Simulation summary

Task: estimate the DFT-r2SCAN result for ZrTi₂GeO₈ (space group Cm) (at a pressure of 10 GPa) (remark: doubtful).
Answer: hole mass (harmonic mean over directions) 4.051 m_e

Q: What does DFT-r2SCAN give for Sn₃GeTe₄ (space group P2/c)?
A: The formation energy is -0.19 eV per atom.

Q: What does GW (G0W0 from HSE06) give for Ag₃GeF₇ (space group R3m)?
A: The theoretical band gap is 3.98 eV.

Q: What does DFT-r2SCAN give for SnSbSe₂ (space group P2₁/m) (ε_biax = -0.5% in the (001) plane)?
A: The volume is 29.0 Å³ per atom.

Task: estimate the DFT-HSE06 result for In2Ga2N3As (space group R3m) (remark: doubtful: it includes the strain energy of another functional's geometry).
Answer: formation energy -0.05 eV per atom

Q: What does DFT-r2SCAN give for Rb3FeO4 (space group I4/mmm)?
A: The volume is 19.7 Å³ per atom.

Task: estimate the DFT-HSE06 result for BeZn₂SSe₂ (space group Imm2).
Answer: volume 19.9 Å³ per atom

Q: What does evGW0@r2SCAN give for Ba2SBr2 (space group R-3m)?
A: The theoretical band gap is 5.41 eV.

Q: What does DFT (LDA) give for wurtzite BeO (space group P63mc)?
A: The mean electronic relative permittivity is 3.117, the long-wavelength refractive index (mean over directions) is 1.766 and the birefringence (extraordinary less ordinary index) is 0.018.
In the lab, it shows an electronic permittivity of 2.95 (wurtzite), a refractive index of 1.72 (hexagonal, at 589 nm) and a size of the birefringence of 0.015 (bromellite, at 589 nm).

Q: What does DFT-PBEsol give for CaIn2As (space group P4/mmm)?
A: The bulk modulus is 46 GPa.

Task: estimate the DFT-HSE06 result for CaAgSb (space group Pnma) (ε_biax = +0.5% in the (001) plane).
Answer: theoretical smallest direct gap 0.854 eV, median energy of the optical transitions 3.370 eV, energy relative to the unstrained cell 0.213 meV/atom and mean in-plane stress, positive in tension 0.446 GPa

Task: estimate the DFT-HSE06 result for Lu₃RuGa₂Zn₃ (space group P6̄2m).
Answer: elastic constant C44 53.72 GPa and longitudinal speed of sound in a polycrystal 3.733 km/s

Q: What does DFT (LDA) give for Al₂Te₃ (space group I4₁md) (remark: doubtful: it includes the strain energy of another functional's geometry)?
A: The formation energy is -0.35 eV per atom.
In experiments on Al2Te3 (phase not stated), the formation enthalpy is -78 kcal/mol (298 K, combustion microbomb calorimetry).

Task: estimate the BEEF-vdW result for MgAg₂GeSe₄ (space group Ama2) (remark: doubtful: it includes the strain energy of another functional's geometry).
Answer: energy relative to the I-42m order 85.67 meV/atom

Task: estimate the DFT-r2SCAN result for Zr₄Ti₄CuAg₃ (space group I4mm).
Answer: formation energy -0.05 eV per atom

Q: What does DFT-r2SCAN give for Sc₅AgAu₄ (space group P4/mmm) (remark: doubtful)?
A: The density of states within about 0.2 eV of the Fermi level is 0.684 states/eV per atom.

Q: What does DFT-r2SCAN give for Ca₂Ag (space group I4/mcm)?
A: The density of states within about 0.2 eV of the Fermi level is 0.719 states/eV per atom.

Q: What does optB88-vdW give for Ti₃Re₈Al (space group P3m1) (remark: doubtful: the average over energy may be far from the value at the Fermi level itself, and can even change the other way)?
A: The density of states within about 0.4 eV of the Fermi level is 0.830 states/eV per atom.

Q: What does DFT-HSE06 give for Mg₃Pt₄Al (space group I4/mmm)?
A: The formation energy is -1.06 eV per atom.

Q: What does DFT-r2SCAN give for SrInGaO4 (space group Imma)?
A: The formation energy is -2.23 eV per atom.

Q: What does DD-PBE0 give for Lu₃O₄I (space group P4/mmm)?
A: The theoretical smallest direct gap is 2.855 eV.

Task: estimate the DFT-r2SCAN result for MgO (space group R3m) (using the ZnO cell parameters).
Answer: mean distance to the nearest neighbour 1.973 Å and mean distance from the Mg site to its 4 nearest neighbours 1.976 Å

Q: What does DFT-r2SCAN give for GeSi5 (space group P3m1) (-1.2% uniaxial strain along [11-20])?
A: The volume is 20.3 Å³ per atom.

Task: estimate the mBJ+SOC result for CO₂-V.
Answer: theoretical smallest direct gap 10.60 eV

Q: What does DFT-PBEsol give for Cr₂FePtNi₂ (space group P4mm)?
A: The magnetic moment is 0.54 μB per atom.

Q: What does SCAN give for V₄InAlC₂ (space group P6̄m2) (at a pressure of 6 GPa)?
A: The density of states within about 0.2 eV of the Fermi level is 0.589 states/eV per atom.

Task: estimate the HISS result for FeCo3Ni (space group Pmm2) (on the lattice of IrCo3Ni).
Answer: theoretical band gap 0.00 eV

Q: What does BEEF-vdW give for Hf₄NbCN₄ (space group R3m) (remark: doubtful: it includes the strain energy of another functional's geometry)?
A: The formation energy is -1.41 eV per atom.

Q: What does DFT (LDA) give for MgCdS₂ (space group P4̄m2)?
A: The hole mass (harmonic mean over directions) is 0.504 m_e, the shear modulus (Hill average) is 17.51 GPa, the Young's modulus (Hill average) is 48.02 GPa, the elastic constant C11 is 92.35 GPa and the elastic constant C12 is 40.79 GPa.

Q: What does WC give for La2Pt2O7 (space group Fd-3m) (remark: doubtful: it includes the strain energy of another functional's geometry)?
A: The formation energy is -1.98 eV per atom.

Q: What does r2SCAN-L give for Nb6C3N (space group R3)?
A: The theoretical band gap is 0.00 eV.

Task: estimate the HSE06+D3(BJ) result for BiSb₃Te₃ (space group R3̄m).
Answer: theoretical band gap 0.00 eV